Calculated properties

According to r2SCAN meta-GGA, monoclinic CoHf<sub>3</sub>In (P2<sub>1</sub>/m) has an In NQCC (absolute value) of 211 MHz and a highest nuclear quadrupole resonance frequency of indium of 32.8 MHz.

At the r²SCAN+U level, orthorhombic MgNiO<sub>4</sub>Pd (Imma) shows a Ni NQCC (absolute value) of 25.0 MHz and a highest nuclear quadrupole resonance frequency of nickel of 12.5 MHz.

At the r2SCAN meta-GGA level, monoclinic F<sub>6</sub>Sr<sub>2</sub>Zn (P2<sub>1</sub>/c) shows a Zn NQCC (absolute value) of 8.05 MHz and a highest nuclear quadrupole resonance frequency of zinc of 2.15 MHz.

According to r2SCAN meta-GGA, tetragonal indium(II) sulfide (I4/mmm) has a S NQCC (absolute value) of 4.34 MHz and a highest nuclear quadrupole resonance frequency of sulfur of 2.17 MHz.

According to r2SCAN meta-GGA, tetragonal Al<sub>2</sub>NbNi<sub>4</sub>Sc (P4/mmm) has a Nb NQCC (absolute value) of 0.824 MHz, a highest nuclear quadrupole resonance frequency of niobium of 0.137 MHz, a V<sub>zz</sub>(Ni) of 0.17 ×10²¹ V/m², an asymmetry parameter of the electric field gradient at Ni of 0.40, a Ni NQCC (absolute value) of 0.670 MHz and a highest nuclear quadrupole resonance frequency of nickel of 0.344 MHz.

According to r2SCAN meta-GGA, tetragonal MgMoRu<sub>2</sub> (P4/mmm) has a Mo NQCC (absolute value) of 0.837 MHz, a highest nuclear quadrupole resonance frequency of molybdenum of 0.251 MHz, a V<sub>zz</sub>(Ru) of -1.44 ×10²¹ V/m², an asymmetry parameter of the electric field gradient at Ru of 0.00, a Ru NQCC (absolute value) of 16.0 MHz and a highest nuclear quadrupole resonance frequency of ruthenium of 4.79 MHz.

At the r2SCAN meta-GGA level, monoclinic BiCaO<sub>6</sub>Sr<sub>2</sub> (P2<sub>1</sub>/c) shows a Ca NQCC (absolute value) of 1.13 MHz, a highest nuclear quadrupole resonance frequency of calcium of 0.234 MHz, a V<sub>zz</sub>(Bi) of -6.93 ×10²¹ V/m², an asymmetry parameter of the electric field gradient at Bi of 0.56, a Bi NQCC (absolute value) of 70.7 MHz and a highest nuclear quadrupole resonance frequency of bismuth of 11.5 MHz.

According to r²SCAN+rVV10, orthorhombic Bi<sub>2</sub>KPb<sub>2</sub>Rb (Imm2) has a K NQCC (absolute value) of 0.609 MHz, a highest nuclear quadrupole resonance frequency of potassium of 0.318 MHz, a V<sub>zz</sub>(Pb) of -31.3 ×10²¹ V/m², an asymmetry parameter of the electric field gradient at Pb of 0.55, a V<sub>zz</sub>(Bi) of 55.4 ×10²¹ V/m² and an asymmetry parameter of the electric field gradient at Bi of 0.47.